First-principles data

r²SCAN predicts that Pd4CuAgSn2 [P4/nmm, No. 129] (pressurized to 4 GPa) has a dilatation ΔV/V of -2.456 %.